Simulation summary

InAl3As2Sb2 (#8) | DD-r²SCANH | calculated largest spacing between adjacent energy levels near the Fermi level 1.310 eV | calculated energy gap between occupied and unoccupied states 1.310 eV
Cd3ZnSn2O8 (#44), Zn_{Cd}[0] center (6-fold site), supercell size: 28 atoms | r2SCAN meta-GGA | calculated largest spacing between adjacent energy levels near the Fermi level 0.933 eV | calculated energy gap between occupied and unoccupied states 0.933 eV